First-principles data

Crystal; Space group; Theory; Pugh ratio (K/G); Longitudinal wave speed c_L [km/s]; Transverse elastic wave velocity v_t [km/s]; Average speed of sound [km/s]; Debye temperature [K]; κ_min [W/(m K)]
K6Na14MgTl18; Pm-3; DFT-r2SCAN; 1.33; 2.53; 1.55; 1.71; 163; 0.32